First-principles data

## AuMgYb in Pnma
r2SCAN meta-GGA results
principal component of the electric field gradient at the gold site: 14.5 ×10²¹ V/m²
gold electric field gradient (EFG) asymmetry parameter: 0.90

## SmRh4B4 in P4_2/nmc
r2SCAN meta-GGA results
lowest-energy plasmon: 13.01 eV
bandwidth of hyperbolic dispersion: 0.00 eV